Computed values

When rhombohedral NiF3 (#148) is calculated with PBE+U, the average volume per atom is 11.7 Å3/atom.
We ran r²SCAN on hexagonal TiCrGeC (#186) and found that its calculated energy band gap is 0.00 eV.
When Sr2CoReO6 (I4/m) is calculated with GGA-PBE, the formation enthalpy is -2.07 eV per atom.
We ran GGA-PBE on monoclinic Co2Pd2Au (#12) and found that its magnetization M is 0.86 μ_B/atom.